PBEsol run on cobalt monoaluminide (No. 221), randomly located carbon interstitial defects (C_i), 6.1 per 100 lattice sites, begun with parallel moments (remark: not fully relaxed) finished: root mean square deviation (RMSD) of atomic positions from the lattice sites = 0.14 angstrom, ε_max, largest principal strain against the volume-matched perfect crystal, in any cell, ±2 pp = 2.4 %, average number of Al neighbors per interstitial atom = 3.8, average number of Co neighbors per interstitial atom = 2.1